1. the reaction Mo(N(CH3)2)4* → Mo(N(CH3)2)3* + N(CH3)2* on Si-terminated tetragonal MoSi2(112) precovered with 3.6 N(CH3)2 per nm², 1.65 nm² cell: harmonic transition-state theory on rev-vdW-DF2 (remark: this method missed its lab check on clean surfaces' barriers; DFT didn't follow the whole path; may be too fast, as any rise to the separated fragments isn't counted) 200 °C forward rate constant, log10(k/s⁻¹) -18.7, 300 °C forward rate constant, log10(k/s⁻¹) -14.5, 400 °C forward rate constant, log10(k/s⁻¹) -11.5, log10 of the reactive sticking coefficient at 300 °C, neglecting site blocking by the layer -27.1
2. the reaction SiHCl2* → SiHCl* + Cl* on Ru/Si-terminated CsCl-type RuSi(110): harmonic transition-state theory on optB88-vdW//rev-vdW-DF2 (remark: the same calculation in rev-vdW-DF2 missed its lab check on barriers) 200 °C forward rate constant, log10(k/s⁻¹) 4.6, 300 °C forward rate constant, log10(k/s⁻¹) 6.1, 400 °C forward rate constant, log10(k/s⁻¹) 7.1, log10 of the backward rate constant in site⁻¹ s⁻¹ at 300 °C and unit coverages 10.2
3. decomposition of surface-bound Mo(cyclo-CCHCHCHCH)(CH2CHCH2)(CO)2 to adsorbed Mo(CH2CHCH2)(CO)2 and adsorbed cyclo-CCHCHCHCH on molybdenum (111): harmonic transition-state theory on RPBE//rev-vdW-DF2 (remark: the saddle has no imaginary mode on a rigid slab; the barrier may be far too high, as the path may not begin at the reactant's lowest pose) 200 °C forward rate constant, log10(k/s⁻¹) 6.7, 300 °C forward rate constant, log10(k/s⁻¹) 7.8, 400 °C forward rate constant, log10(k/s⁻¹) 8.6, log10 of the backward rate constant in site⁻¹ s⁻¹ at 300 °C and unit coverages 0.3
4. surface reaction Mo(NH)F(ads) → Mo(NH)(ads) + F(ads) on the Mo/N-terminated (001) plane of β-Mo2N: harmonic transition-state theory on optB88-vdW//rev-vdW-DF2 (remark: the same calculation in rev-vdW-DF2 missed its lab check on barriers) 200 °C forward rate constant, log10(k/s⁻¹) 0.0, 300 °C forward rate constant, log10(k/s⁻¹) 2.2, 400 °C forward rate constant, log10(k/s⁻¹) 3.8
5. reaction NH3* + O* → NH2* + OH* on the Ir(211) surface: harmonic transition-state theory on optB88-vdW//rev-vdW-DF2 (remark: the same calculation in rev-vdW-DF2 missed its lab check on barriers; the barrier may be too low, as DFT didn't follow the whole path) log10 of the forward rate constant in s⁻¹ at 200 °C, per site at unit coverages 4.9, log10 of the forward rate constant in s⁻¹ at 300 °C, per site at unit coverages 6.2, log10 of the forward rate constant in s⁻¹ at 400 °C, per site at unit coverages 7.1, log10 of the backward rate constant in site⁻¹ s⁻¹ at 300 °C and unit coverages 4.0
6. SiFN(CH3)2(a) → SiN(CH3)2(a) + F(a) on the Si-terminated (111) face of NiSi2: harmonic transition-state theory on r²SCAN+rVV10//rev-vdW-DF2 (remark: the same calculation in rev-vdW-DF2 missed its lab check on barriers) 200 °C forward rate constant, log10(k/s⁻¹) 1.9, 300 °C forward rate constant, log10(k/s⁻¹) 4.1, 400 °C forward rate constant, log10(k/s⁻¹) 5.6, log10 of the backward rate constant in site⁻¹ s⁻¹ at 300 °C and unit coverages 2.5
7. the reaction cyclo[CCCH2CH2CH(O)CH]* → CCH2CH2CH(O)CHC* on Ru(0001): harmonic transition-state theory on RPBE//rev-vdW-DF2 200 °C forward rate constant, log10(k/s⁻¹) 9.2, 300 °C forward rate constant, log10(k/s⁻¹) 9.8, 400 °C forward rate constant, log10(k/s⁻¹) 10.3, 300 °C reverse rate constant, log10(k/s⁻¹) 2.8
8. the reaction AlFI3* → AlFI2* + I* on Al-terminated γ-TiAl(110): harmonic transition-state theory on rev-vdW-DF2 (remark: this method missed its lab check on barriers) 200 °C forward rate constant, log10(k/s⁻¹) 7.5, 300 °C forward rate constant, log10(k/s⁻¹) 8.4, 400 °C forward rate constant, log10(k/s⁻¹) 9.0, log10 of the backward rate constant in site⁻¹ s⁻¹ at 300 °C and unit coverages 2.4
9. CH(ads) → C(ads) + H(ads) on CoSi(100) with Co/Si termination: harmonic transition-state theory on optB88-vdW//rev-vdW-DF2 (remark: the same calculation in rev-vdW-DF2 missed its lab check on barriers) 200 °C forward rate constant, log10(k/s⁻¹) -4.9, 300 °C forward rate constant, log10(k/s⁻¹) -1.7, 400 °C forward rate constant, log10(k/s⁻¹) 0.6
10. reaction Ti(N(CH3)2)2* → Ti(CH3NCH2)(N(CH3)2)* + H* on Si-terminated C54-TiSi2(111): harmonic transition-state theory on RPBE//rev-vdW-DF2 (remark: the barrier may be too low, as DFT didn't follow the whole path) 200 °C forward rate constant, log10(k/s⁻¹) 2.8, 300 °C forward rate constant, log10(k/s⁻¹) 4.5, 400 °C forward rate constant, log10(k/s⁻¹) 5.7, log10 of the backward rate constant in site⁻¹ s⁻¹ at 300 °C and unit coverages 8.3
11. the reaction Al(N(CH3)2)2(Cp)* → Al(N(CH3)2)2* + (Cp)* on Al-terminated RuAl(100): harmonic transition-state theory on RPBE//rev-vdW-DF2 200 °C forward rate constant, log10(k/s⁻¹) 11.2, 300 °C forward rate constant, log10(k/s⁻¹) 11.8, 400 °C forward rate constant, log10(k/s⁻¹) 12.2, log10 of the backward rate constant in site⁻¹ s⁻¹ at 300 °C and unit coverages 7.3, log10 of the reaction probability per gas-surface collision at 300 °C -1.0
12. SiClOC(CH3)(CHC(CH3)(O))* → SiOC(CH3)(CHC(CH3)(O))* + Cl* on Ni/Si-terminated NiSi(111): harmonic transition-state theory on rev-vdW-DF2 (remark: this method missed its lab check on barriers) 200 °C forward rate constant, log10(k/s⁻¹) 5.3, 300 °C forward rate constant, log10(k/s⁻¹) 6.6, 400 °C forward rate constant, log10(k/s⁻¹) 7.5
13. scission of surface-bound Al(C2H5)2Cl into surface-bound Al(C2H5)Cl and C2H5 on the Al/Sc termination of Al3Sc(111): harmonic transition-state theory on optB88-vdW//rev-vdW-DF2 (remark: the same calculation in rev-vdW-DF2 missed its lab check on barriers) 200 °C forward rate constant, log10(k/s⁻¹) 6.3, 300 °C forward rate constant, log10(k/s⁻¹) 7.3, 400 °C forward rate constant, log10(k/s⁻¹) 8.1, log10 of the backward rate constant in site⁻¹ s⁻¹ at 300 °C and unit coverages 7.8, log10 of the reaction probability per gas-surface collision at 300 °C 0.0
14. decomposition of adsorbed AlH(N(CH3)3) to adsorbed Al(N(CH3)3) and an adsorbed hydrogen atom on the Al/Ir-terminated (110) surface of IrAl: harmonic transition-state theory on r²SCAN+rVV10//rev-vdW-DF2 (remark: the same calculation in rev-vdW-DF2 missed its lab check on barriers; a bond is so stretched that an adsorbate may be little more than its pieces) 200 °C forward rate constant, log10(k/s⁻¹) 12.6, 300 °C forward rate constant, log10(k/s⁻¹) 12.7, 400 °C forward rate constant, log10(k/s⁻¹) 12.8
15. CH3I(a) → CH3(a) + I(a) on the Si-terminated (110) face of Mo3Si: harmonic transition-state theory on optB88-vdW//rev-vdW-DF2 (remark: the same calculation in rev-vdW-DF2 missed its lab check on barriers) 200 °C forward rate constant, log10(k/s⁻¹) 5.3, 300 °C forward rate constant, log10(k/s⁻¹) 6.6, 400 °C forward rate constant, log10(k/s⁻¹) 7.5, log10 of the backward rate constant in site⁻¹ s⁻¹ at 300 °C and unit coverages -4.2, log10 of the reaction probability per gas-surface collision at 300 °C -2.3
16. scission of surface-bound CH2NC into surface-bound CH2 and CN on the Al/Co termination of CoAl(110): harmonic transition-state theory on optB88-vdW//rev-vdW-DF2 (remark: the same calculation in rev-vdW-DF2 missed its lab check on barriers; the program warned about an electronic state; the barrier may be far too high, as the path may not begin at the reactant's lowest pose) 200 °C forward rate constant, log10(k/s⁻¹) 5.2, 300 °C forward rate constant, log10(k/s⁻¹) 6.4, 400 °C forward rate constant, log10(k/s⁻¹) 7.3, log10 of the backward rate constant in site⁻¹ s⁻¹ at 300 °C and unit coverages 2.8
17. the reaction WO(CH3)Cl3* → WOCl3* + CH3* on W(110): harmonic transition-state theory on r²SCAN+rVV10//rev-vdW-DF2 (remark: the same calculation in rev-vdW-DF2 missed its lab check on barriers; no saddle, as the path falls straight to the products; further bonds break past the saddle) 200 °C forward rate constant, log10(k/s⁻¹) 12.7, 300 °C forward rate constant, log10(k/s⁻¹) 12.8, 400 °C forward rate constant, log10(k/s⁻¹) 12.9, log10 of the backward rate constant in site⁻¹ s⁻¹ at 300 °C and unit coverages 2.1
18. *(CH3)2NNH2 → *CH3N(CH3)NH + *H on the Hf/N-terminated HfN(100) facet: harmonic transition-state theory on RPBE//rev-vdW-DF2 (remark: the program warned about an electronic state; the barrier may be too low, as DFT didn't follow the whole path) 200 °C forward rate constant, log10(k/s⁻¹) 7.2, 300 °C forward rate constant, log10(k/s⁻¹) 8.2, 400 °C forward rate constant, log10(k/s⁻¹) 8.9, log10 of the backward rate constant in site⁻¹ s⁻¹ at 300 °C and unit coverages -2.6, log10 of the reaction probability per gas-surface collision at 300 °C -7.8
19. Pt(CH3)2(CO)2(a) + H(a) → Pt(CH3)(CO)2(a) + CH4(a) step at the silicon-terminated (011) plane of PtSi (indexed with b < a < c): harmonic transition-state theory on r²SCAN+rVV10//rev-vdW-DF2 (remark: the same calculation in rev-vdW-DF2 missed its lab check on barriers) log10 of the forward rate constant in s⁻¹ at 200 °C, per site at unit coverages 0.6, log10 of the forward rate constant in s⁻¹ at 300 °C, per site at unit coverages 2.9, log10 of the forward rate constant in s⁻¹ at 400 °C, per site at unit coverages 4.4, log10 of the backward rate constant in site⁻¹ s⁻¹ at 300 °C and unit coverages -1.5
20. reaction Ti(N(CH3)2)Cl* → Ti(N(CH3)2)* + Cl* on Al-terminated Al3Ti(110): harmonic transition-state theory on RPBE//rev-vdW-DF2 (remark: the program warned about an electronic state) 200 °C forward rate constant, log10(k/s⁻¹) 3.3, 300 °C forward rate constant, log10(k/s⁻¹) 5.0, 400 °C forward rate constant, log10(k/s⁻¹) 6.2, log10 of the backward rate constant in site⁻¹ s⁻¹ at 300 °C and unit coverages 13.1
21. reaction NH* → H* + N* on N-terminated ε-TaN(10-11): harmonic transition-state theory on rev-vdW-DF2 (remark: this method missed its lab check on barriers) 200 °C forward rate constant, log10(k/s⁻¹) -2.6, 300 °C forward rate constant, log10(k/s⁻¹) 0.1, 400 °C forward rate constant, log10(k/s⁻¹) 2.0, log10 of the backward rate constant in site⁻¹ s⁻¹ at 300 °C and unit coverages -0.9
22. surface reaction CH3C(O)2CHC(CH3)O_ads → CH3C(CH)O_ads + CH3C(O)O_ads over Rh(111): harmonic transition-state theory on rev-vdW-DF2 (remark: this method missed its lab check on barriers) 200 °C forward rate constant, log10(k/s⁻¹) 11.2, 300 °C forward rate constant, log10(k/s⁻¹) 11.6, 400 °C forward rate constant, log10(k/s⁻¹) 11.8, log10 of the backward rate constant in site⁻¹ s⁻¹ at 300 °C and unit coverages -2.7
23. surface reaction CH3CH(CH2)NC(CH3)NC(CH2)CH3_ads → CH3C(CH2)NC(CH3)N_ads + CH3CHCH2_ads over Cu(111): harmonic transition-state theory on r²SCAN+rVV10//rev-vdW-DF2 (remark: the same calculation in rev-vdW-DF2 missed its lab check on barriers) 200 °C forward rate constant, log10(k/s⁻¹) 1.1, 300 °C forward rate constant, log10(k/s⁻¹) 3.3, 400 °C forward rate constant, log10(k/s⁻¹) 4.9, log10 of the backward rate constant in site⁻¹ s⁻¹ at 300 °C and unit coverages 4.9
24. Al(C2H5)_ads + H_ads → Al_ads + C2H6_ads on aluminum-terminated Al3Ta(110): harmonic transition-state theory on RPBE//rev-vdW-DF2 (remark: a lower minimum lies just before the saddle) log10 of the forward rate constant in s⁻¹ at 200 °C, per site at unit coverages -1.0, log10 of the forward rate constant in s⁻¹ at 300 °C, per site at unit coverages 1.4, log10 of the forward rate constant in s⁻¹ at 400 °C, per site at unit coverages 3.2
25. dissociation of Al(iPr-AMD)(C2H5)2* into Al(C2H5)2* and iPr-AMD* on the Al/Ni-terminated NiAl(110) surface, iPr-amd: N,N'-diisopropylacetamidinate: harmonic transition-state theory on rev-vdW-DF2 (remark: this method missed its lab check on barriers; a much lower path may exist; DFT didn't follow the whole path) 200 °C forward rate constant, log10(k/s⁻¹) -1.7, 300 °C forward rate constant, log10(k/s⁻¹) 0.3, 400 °C forward rate constant, log10(k/s⁻¹) 1.7, log10 of the backward rate constant in site⁻¹ s⁻¹ at 300 °C and unit coverages -2.0, log10 of the reaction probability per gas-surface collision at 300 °C -10.6
26. CNH* → CN* + H* on Ni(111): harmonic transition-state theory on optB88-vdW//rev-vdW-DF2 (remark: the same calculation in rev-vdW-DF2 missed its lab check on barriers) 200 °C forward rate constant, log10(k/s⁻¹) 2.7, 300 °C forward rate constant, log10(k/s⁻¹) 4.4, 400 °C forward rate constant, log10(k/s⁻¹) 5.7, log10 of the backward rate constant in site⁻¹ s⁻¹ at 300 °C and unit coverages 5.2
27. N(CH3)3* → CH3N(CH2)CH3* + H* on Co(0001): harmonic transition-state theory on rev-vdW-DF2 (remark: this method missed its lab check on barriers) 200 °C forward rate constant, log10(k/s⁻¹) 5.3, 300 °C forward rate constant, log10(k/s⁻¹) 6.6, 400 °C forward rate constant, log10(k/s⁻¹) 7.5, log10 of the backward rate constant in site⁻¹ s⁻¹ at 300 °C and unit coverages 4.4, log10 of the reaction probability per gas-surface collision at 300 °C -1.9
28. dissociation of adsorbed SiH3N(CH3)2 to adsorbed N(CH3)2 and SiH3 on Si-terminated TiSi(210) (lattice constants b < c < a): harmonic transition-state theory on optB88-vdW//rev-vdW-DF2 (remark: the same calculation in rev-vdW-DF2 missed its lab check on barriers) 200 °C forward rate constant, log10(k/s⁻¹) 7.7, 300 °C forward rate constant, log10(k/s⁻¹) 8.6, 400 °C forward rate constant, log10(k/s⁻¹) 9.3, log10 of the backward rate constant in site⁻¹ s⁻¹ at 300 °C and unit coverages 9.3, log10 of the reaction probability per gas-surface collision at 300 °C 0.0
29. splitting of adsorbed SiCl2 into adsorbed SiCl and one chlorine adatom on Si-terminated CoSi2(111) with silicon predeposited at an areal density of 16.1 atoms/nm², 1.12 nm² surface supercell: harmonic transition-state theory on optB88-vdW//rev-vdW-DF2 (remark: the same calculation in rev-vdW-DF2 missed its lab check on clean surfaces' barriers) 200 °C forward rate constant, log10(k/s⁻¹) 6.9, 300 °C forward rate constant, log10(k/s⁻¹) 7.9, 400 °C forward rate constant, log10(k/s⁻¹) 8.6, log10 of the backward rate constant in site⁻¹ s⁻¹ at 300 °C and unit coverages 6.2, log10 of the reaction probability per gas-surface collision at 300 °C 0.0
30. the reaction CCN* → C2* + N* on Si-terminated TaSi2(10-12): harmonic transition-state theory on rev-vdW-DF2 (remark: this method missed its lab check on barriers; the surface itself rearranges) 200 °C forward rate constant, log10(k/s⁻¹) 0.8, 300 °C forward rate constant, log10(k/s⁻¹) 2.9, 400 °C forward rate constant, log10(k/s⁻¹) 4.4, log10 of the backward rate constant in site⁻¹ s⁻¹ at 300 °C and unit coverages -0.1
31. elementary step WO(OH)Cl2(ads) + H(ads) → WOCl2(ads) + H2O(ads) on tetragonal WSi2(112) with Si termination: harmonic transition-state theory on optB88-vdW//rev-vdW-DF2 (remark: the same calculation in rev-vdW-DF2 missed its lab check on barriers; the surface itself rearranges; the saddle is only one stage's, and another may be higher; DFT didn't follow the whole path) log10 of the forward rate constant in s⁻¹ at 200 °C, per site at unit coverages -8.1, log10 of the forward rate constant in s⁻¹ at 300 °C, per site at unit coverages -4.0, log10 of the forward rate constant in s⁻¹ at 400 °C, per site at unit coverages -1.0